rutile germanium dioxide, manganese replacing germanium, growth conditions most conducive to defect formation by r²SCAN with HSE06 band edges => formation energy (charge +1, Fermi level at VBM) 1.02 eV, formation energy (charge 0, Fermi level at VBM) 0.05 eV
KHfS₂F (space group P2₁/m, monoclinic), fluorine antisite on the sulfur site, Wyckoff 2e, fractional coordinates (0.66, 0.25, 0.37), defect formation energy minimized over allowed chemical potentials by r²SCAN with HSE06 band edges (remark: further charges may be stable) => formation energy (charge 0, Fermi level at VBM) 1.00 eV
tetragonal double perovskite Sr₂GaSbO₆, iron replacing gallium, growth conditions most conducive to defect formation by r²SCAN with HSE06 band edges => formation energy (charge +2, Fermi level at VBM) -2.07 eV, formation energy (charge +1, Fermi level at VBM) -1.11 eV, formation energy (charge 0, Fermi level at VBM) 0.04 eV
Na₂Sb₄O₇ (space group C2/c, monoclinic), vanadium replacing antimony, 8f site at (0.21, 0.43, 0.28), most favorable growth conditions for the defect by r²SCAN with HSE06 band edges => formation energy (charge +1, Fermi level at VBM) -0.36 eV, formation energy (charge 0, Fermi level at VBM) 2.11 eV, formation energy (charge -1, Fermi level at VBM) 5.40 eV
Pb₃ZrTi₂O₉ (space group Pmm2, orthorhombic), lead antisite on the zirconium site, growth conditions most conducive to defect formation by r²SCAN with HSE06 band edges => formation energy (charge 0, Fermi level at VBM) 0.83 eV
Sr2GeO4 (space group Pna21), As on Ge's site, site 4a at 0.02 0.27 0.65, in the growth that favours it most by r²SCAN with HSE06 band edges => formation energy (charge 0, Fermi level at VBM) 1.42 eV
BaLa₂PtO₅ (space group P4/mbm, tetragonal), yttrium replacing barium, growth conditions most conducive to defect formation by r²SCAN with HSE06 band edges => formation energy (charge +1, Fermi level at VBM) 1.21 eV, formation energy (charge 0, Fermi level at VBM) 4.01 eV, formation energy (charge -1, Fermi level at VBM) 7.09 eV
CaGe₂O₅ (space group Pbam, orthorhombic), chlorine replacing oxygen, 4g site at (0.16, 0.06, 0), under growth conditions most favorable to the defect by r²SCAN with HSE06 band edges (remark: further charges may be stable) => formation energy (charge +1, Fermi level at VBM) -0.49 eV
MgZnSe₂ (space group P3m1, trigonal), manganese replacing magnesium, growth conditions most conducive to defect formation by r²SCAN+rVV10 with HSE06 band edges (remark: further charges may be stable) => formation energy (charge +2, Fermi level at VBM) 0.65 eV, formation energy (charge 0, Fermi level at VBM) 0.04 eV
kyanite (Al₂SiO₅), nitrogen replacing oxygen, 2i site at (0.26, 0.5, 0.72), under the growth conditions most favorable for the defect by r²SCAN with HSE06 band edges => formation energy (charge +2, Fermi level at VBM) 0.54 eV
BaSi₄O₉ (space group P321, trigonal), barium interstitial, growth conditions most conducive to defect formation by r²SCAN with HSE06 band edges (remark: further charges may be stable) => formation energy (charge +2, Fermi level at VBM) -3.37 eV, formation energy (charge +1, Fermi level at VBM) 1.46 eV, formation energy (charge 0, Fermi level at VBM) 7.67 eV
RbNa₂BO₃ (space group Pmmn, orthorhombic), rubidium antisite on the sodium site, growth conditions most conducive to defect formation by r²SCAN with HSE06 band edges => formation energy (charge 0, Fermi level at VBM) 0.81 eV
AgCd₂InS₄ (space group I4̄2m, tetragonal), manganese replacing indium, growth conditions most conducive to defect formation by r²SCAN+rVV10 with HSE06 band edges => formation energy (charge +2, Fermi level at VBM) 0.50 eV, formation energy (charge +1, Fermi level at VBM) 0.36 eV, formation energy (charge 0, Fermi level at VBM) 0.71 eV
lithium hexafluorogermanate (Li₂GeF₆) (space group P4₂/mnm, tetragonal), antimony replacing germanium, growth conditions most conducive to defect formation by r²SCAN with HSE06 band edges => formation energy (charge 0, Fermi level at VBM) 1.33 eV
Lu₂WO₆ (space group P2₁2₁2₁, orthorhombic), tungsten antisite on the lutetium site, Wyckoff 4a (0.01, 0.1, 0.47), at the chemical potential limit that most favors the defect by r²SCAN with HSE06 band edges (remark: further charges may be stable) => formation energy (charge +3, Fermi level at VBM) -8.86 eV, formation energy (charge +2, Fermi level at VBM) -5.49 eV, formation energy (charge +1, Fermi level at VBM) -1.82 eV, formation energy (charge 0, Fermi level at VBM) 2.09 eV, formation energy (charge -1, Fermi level at VBM) 6.43 eV, formation energy (charge -2, Fermi level at VBM) 10.65 eV
Sr₃ZnPtO₆ (space group R3̄c, rhombohedral), cobalt replacing zinc, growth conditions most conducive to defect formation by r²SCAN with HSE06 band edges => formation energy (charge 0, Fermi level at VBM) 0.32 eV